amorphous-phase Ga₂O₃, Ga atom (bonded to 4 O; 3.34 Å from the defect) at an O vacancy (charge +2; the missing O was bonded to 3 Ga; nearest metals Ga at 1.9 Å, Ga at 2.4 Å, Ga at 2.7 Å, Ga at 3.0 Å and Ga at 3.2 Å); HSE06 on r²SCAN geometries (remark: such values missed their lab check; a learned potential made the glass); ⁷¹Ga quadrupole coupling constant (C_Q): 13.0 MHz
AlN, defect pair of Hf incorporated on the Al sublattice and a N vacancy (Hf_Al–V_N), net spin 0 μB at charge +2 and 1 μB at charge +1; HSE06 hybrid DFT (remark: the pair isn't bound at some charges; such values missed their lab check); E_rel (q = +2, from the q = +1 geometry): 0.72 eV; mean number of phonons emitted (Huang–Rhys factor) on relaxing in charge state +2 from the charge +1 geometry: 14; effective phonon energy ħΩ in charge state +2, along the +2/+1 configuration coordinate: 43 meV; E_rel (q = +1, from the q = +2 geometry): 0.73 eV; mean number of phonons emitted (Huang–Rhys factor) on relaxing in charge state +1 from the charge +2 geometry: 14; effective phonon energy ħΩ in charge state +1, along the +2/+1 configuration coordinate: 45 meV
Si, defect pair of Au on a lattice site and In on a lattice site (Au_Si–In_Si), charge +1, spin 1/2, about Cs symmetry, nucleus: Si with 3 Si at 2.33 to 2.37 Å and 1 Au at 2.43 Å, 4.15 Å from the atom with the most spin, mean of 2 alike; DD-PBE0 on HSE06 geometries; spin-up minus spin-down electron count in the atom's Voronoi cell: 0.064 electrons
amorphous In-Ga-Zn oxide (In:Ga:Zn = 2:3:1), O atom (bonded to 1 In and 2 Ga; 3.26 Å from the defect) at an O vacancy (charge +2; the missing O was bonded to 1 In, 2 Ga and 1 Zn; nearest metals Zn at 2.2 Å, Ga at 2.3 Å, Ga at 2.3 Å, In at 2.5 Å and Ga at 3.3 Å); LAK on r²SCAN geometries (remark: such values missed their lab check; a learned potential made the glass; includes a lasting rearrangement of the glass); NQCC C_Q for ¹⁷O: 4.74 MHz
Ge, Sn-vacancy complex (Sn_Ge–V_Ge), in its lowest form at each charge; HSE06 hybrid DFT; relaxation volume in charge state -2 with the Fermi level at the valence band maximum: -14.7 Å3; relaxation volume ΔV_rel of the -2 charge state, Fermi energy at the conduction band edge: -30.9 Å3; dE_f/dε_∥ ((001) biaxial strain, tension positive, charge state -2, EF = E_VBM): 86 meV/%; dE_f/dε for uniaxial stress ∥ [110] (ε > 0 in tension, q = -2, EF = E_VBM, min. over orientations): -32 meV/%; formation energy change per unit tensile strain under [110] uniaxial stress, highest value over orientations, q = -2, EF at the valence band maximum: 116 meV/%
NH₂/α-Al₂O₃(11̄02) adsorption system, bare surface, coverage 0.82 per nm², intact; RPBE-D3//r²SCAN+rVV10 (remark: not checked against measurements); adsorption energy E_ads (negative = exothermic): -1.40 eV
wurtzite GaN [P63mc], vacancy of Ga next to interstitial F, net spin 2 μB at charge 0 and 1 μB at charge -1; HISS + one-dimensional multiphonon theory with HSE06 coupling (remark: the same atoms are lower as another defect; the spin is unsure; from an extrapolated curve; other routes probably dominate; such values missed their lab check badly, and real capture can be far faster); hole capture cross-section σp at room temperature via direct multiphonon emission, defect charge q = -1 before capture: 4.6e-20 cm²
MoN [#62], Bi diffusion by exchange with a vacancy, on Mo's site, paired with a vacancy of Mo, axes b < c < a; optB86b-vdW on r²SCAN geometries (remark: not checked against measurements; the perfect host can distort, which makes this less sure; a structure wasn't relaxed in its final electronic state; activation energies built on it missed their lab check); activation energy for migration in the [010] direction: 3.24 eV; Em (3D), upper bound: 3.80 eV; highest transition-state energy among the impurity hops, referenced to the ground-state impurity–vacancy complex: 0.45 eV
amorphous Ga-Zn-O with Ga:Zn = 1:5, O atom (bonded to 2 Ga and 2 Zn; to 1 Ga and 3 Zn without the defect; 2.31 Å from the defect) at an O vacancy (charge 0; the missing O was bonded to 2 Ga and 1 Zn; nearest metals Ga at 1.3 Å, Ga at 1.5 Å, Zn at 2.6 Å, Zn at 3.1 Å and Zn at 3.1 Å); r2SCAN meta-GGA (remark: not checked against measurements; a learned potential made the glass; with the core hole its sign may differ); O 1s BE shift (initial state only) vs. mean O BE of the defect-free film: 0.18 eV; defect-induced initial-state shift in the O 1s binding energy of the same atom: 0.27 eV
amorphous In-Zn-O with In:Zn = 1:3, O atom (bonded to 1 In and 3 Zn; 3.06 Å from the defect) at an O vacancy with one H 4.1 Å away (charge -1; as H on metal; the missing O was bonded to 1 In and 3 Zn; the metals nearest to the vacant site are In at 1.4 Å, Zn at 1.8 Å, Zn at 2.1 Å, Zn at 2.7 Å and Zn at 3.3 Å); r2SCAN meta-GGA (remark: not checked against measurements; a learned potential made the glass; it may ionize in a larger cell; metals trap two of the electrons, and in HSE06 such forms are almost never as stable as charge +1; without the cell's charged background, about 0.2 eV higher per unit of positive charge; with the core hole its sign may differ); O 1s BE shift (initial state only) vs. mean O BE of the defect-free film: 0.41 eV; defect-induced initial-state shift in the O 1s binding energy of the same atom: -0.03 eV
amorphous InGa₃Zn₂O₈ with an amorphous Al₂O₃ overlayer, O atom (bonded to 2 Al at 1.78 to 1.89 Å and 1 Ga at 1.90 Å; 1.4 Å into the amorphous Al2O3 from the interface) in a stack; PBEsol ΔSCF on HSE06 geometries (remark: atoms' shifts narrowly missed their lab check; one small model of the interface); O 1s chemical shift from the average binding energy in the bulk-like region of the amorphous Al₂O₃: 0.39 eV; initial-state (IS) term of the O 1s core-level shift (CLS) with the mean line inside the amorphous Al₂O₃ taken as zero: 0.81 eV; screening contribution to the O 1s binding energy shift relative to the average in the amorphous Al₂O₃ interior: -0.42 eV
CoCp2/Si₂Cl₆/H₂ thermal ALD of CoSi on Co/Si-terminated CoSi(100), doses: 10 Pa for 2 s then 100 Pa for 10 s then 100 Pa for 10 s, with 5 s purges; a mean-field microkinetic model on rev-vdW-DF2 (worse than guessing on published processes) (remark: this model missed its lab check; growth from the precursor alone may be false; the model has no sink for the precursor's carbon, so any that stays limits growth; some by-products' volatility is assumed; the precursor may go on decomposing, so the real window may end far lower; the film may be impure); lower limit of the ALD temperature window (scanned from 50 to 400 °C): 325 °C
single Zn atom adsorbed on clean RuAl(110), unreacted with the surface; RPBE (remark: the same calculation in r2SCAN+rVV10 missed its lab check); energy gain on adsorption of an isolated atom, E(slab) + E(free atom) − E(adatom/slab): 1.17 eV
otherwise clean 2×2 reconstruction of the GaAs(111)A face, reaction C2H5* + H* → C2H6(g) (recombinative desorption) at two bonded surface atoms (Ga-C2H5 and As-H), 1.66 nm² cell; RPBE//r²SCAN+rVV10 (remark: not checked against measurements); reaction energy to the separated products: -1.02 eV; pre-desorption reaction energy (to adsorbed products): -0.87 eV; energy of desorption of the gaseous product: -0.14 eV
gas-phase dissociative electron attachment e⁻ + Ru(CO)(tBu-dad) → Ru(CO)⁻ + tBu-dad, tBu-dad: 1,4-di-tert-butyl-1,4-diazabutadiene; r²SCAN-D4//ωB97X-D3(BJ) (remark: not checked against measurements; a ground state's spin is unsure); minimum energy thermochemically required for the reaction at 0 K: 1.85 eV
monoclinic HfO₂ [#14], defect pair of W incorporated on the Hf sublattice and a Hf vacancy (W_Hf–V_Hf), net spin 2 μB at charge +2 and 1 μB at charge +1; HSE06 hybrid DFT (remark: the same atoms are lower as another defect; the pair isn't bound at some charges; such values missed their lab check); effective phonon energy ħΩ in charge state +2, along the +2/+1 configuration coordinate: 27 meV; E_rel (q = +1, from the q = +2 geometry): 1.65 eV; mean number of phonons emitted (Huang–Rhys factor) on relaxing in charge state +1 from the charge +2 geometry: 52; effective phonon energy ħΩ in charge state +1, along the +2/+1 configuration coordinate: 28 meV; emission FWHM at 0 K for electron capture in charge state +2: 0.59 eV